ordered W0.5Mo0.5Se2 (space group P-6m2, no. 187), -1.2% equibiaxial strain in (0001) by PET-MAD-S 1.6+D3(BJ) (machine-learned potential) => volume 20 Å³ per atom